Simulation summary

Within HSE06, an O vacancy near the SiO2/4H-SiC interface on the polar basal-plane faces (5.2 Å into the amorphous SiO2 from interface 1, the Si face, (0001), of 4H-SiC against SiO2, total charge 0, reaction: Si-Si + H2O → Si-OH + H-Si) (remark: one path at one site in one model; not checked against measurements) is found to have an EIS − E(site⁰) − E(H2O, gas) of 0.09 eV, an apparent reaction barrier measured from the isolated neutral site and gaseous H2O of 1.32 eV and an energy change from the isolated neutral site and gaseous H2O to the final state of -1.86 eV.
gaseous AuMe(N2) (name: (dinitrogen)(methyl)gold) was studied in binary-encounter-Bethe (BEB) theory on Hartree-Fock orbitals with an ωB97M-V threshold (remark: not checked against measurements; Hartree-Fock's electronic state may differ from DFT's), where its Maxwellian EII rate coefficient at kT_e = 2 eV equals 3e-16 m³/s, its Maxwellian EII rate coefficient at kT_e = 3 eV equals 2.3e-15 m³/s, its Maxwellian EII rate coefficient at kT_e = 5 eV equals 1.5e-14 m³/s and its Maxwellian EII rate coefficient at kT_e = 10 eV equals 7.7e-14 m³/s.
SiCl/δ-Ni2Si(100), Ni-terminated surface (lattice constants c > a > b) (1.05 nm² surface supercell) was studied in optB88-vdW//rev-vdW-DF2 (remark: not checked against measurements; at best metastable in rev-vdW-DF2), where its coverage-dependent average formation energy per adsorbate, θ = 11.5 nm⁻², relative to SiH4, HCl and H2 in the gas phase equals -1.19 eV.
Within LAK on r²SCAN geometries, a Zn atom (bonded to 4 O; 3.33 Å from the defect) at interstitial H (charge -1; as a hydroxyl; nearest metals Ga at 2.4 Å, Zn at 2.6 Å, In at 2.8 Å, Zn at 3.3 Å and Zn at 3.4 Å) in low-density amorphous InGaZnO4 (4.75 g/cm³) (remark: such values missed their lab check; a learned potential made the glass; metals trap two of the electrons, and in HSE06 such forms are almost never as stable as charge +1; includes a lasting rearrangement of the glass) is found to have a ⁶⁷Zn quadrupole coupling C_Q (eQV_zz/h) of 17.6 MHz.
Within rev-vdW-DF2, the CoSi(100) slab with one Hf atom substituted at the Co site 4.3 Å below its Co/Si-terminated surface is found to have a vertical offset of Hf above the highest atoms of the clean substrate of -4.25 Å, a Hf displacement from the ideal lattice site of 0.09 Å, a nearest Hf–Si separation of 2.54 Å, a nearest Hf–Co separation of 2.58 Å, a Bader charge on Hf of 1.26 e and a largest atomic displacement in the host lattice of 0.36 Å.
Within HSE06, LuAuSi (P-6m2) (r2SCAN structure) is found to have a mean Fermi velocity vF of 7.32 ×10⁵ m/s.
Within r²SCAN on r²SCAN+rVV10 geometries, reacted AsH3 (split into AsH (on Mo) and 2 × H (on Mo)) on (110) surface of molybdenum with a 2×1 superstructure of oxygen in threefold hollows at half-monolayer coverage (at a coverage of 0.89/nm²) (remark: other products may be lower) is found to have a work function of the adsorbate-covered surface of 5.22 eV.
the gas-phase dissociative electron attachment e⁻ + RhCp(CO)(OH2) → Rh(CO)(OH2) + Cp⁻ was studied in PBE0-D3(BJ)//ωB97X-D3(BJ) (remark: not checked against measurements), where its minimum energy thermochemically required for the reaction at 0 K equals 1.06 eV.
(cyclopentadienyl)trimethoxohafnium adsorbed on a full inhibitor layer of acetic acid (bound by AcOH → C2H3O2* + ½ H2; 7.6 per nm²) on bare Ru(0001) surface (supercell area 1.57 nm², p_gas = 10 Pa) was studied in transition-state theory on optB88-vdW//r²SCAN+rVV10 (remark: not checked against measurements; with estimated vibrations), where its log10 of the equilibrium fractional coverage by the intact molecule at 250 °C, ignoring reactions equals -8.7.
the gas-phase ion-pair formation e⁻ + Ta(O)Me2 → Ta(O)Me⁺ + CH3⁻ + e⁻ was studied in r²SCAN-D4//ωB97X-D3(BJ) (remark: not checked against measurements), where its minimum energy thermochemically required for the reaction at 0 K equals 10.67 eV.
the gas-phase ion-pair formation e⁻ + BeMe2 → BeMe⁺ + CH3⁻ + e⁻ was studied in B2GP-PLYP-D3(BJ)//ωB97X-D3(BJ) (remark: not checked against measurements), where its minimum energy thermochemically required for the reaction at 0 K equals 11.78 eV.
Aluminum-site zinc in alpha-Al2O3 (R-3c, #167) (charge 0, spin 1/2, about C1 symmetry, nucleus: O with 3 Al at 1.85 to 1.96 Å and 1 Zn at 1.92 Å, 3.94 Å from the atom with the most spin) was studied in HSE06, where its ¹⁷O A-tensor eigenvalue of smallest magnitude equals 2.50 MHz, its ¹⁷O principal hyperfine coupling constant (middle by magnitude) equals 2.61 MHz, its ¹⁷O principal hyperfine coupling constant (largest in magnitude) equals -85.2 MHz and its core-polarization contribution to the ¹⁷O isotropic hyperfine coupling constant equals 24.4 MHz.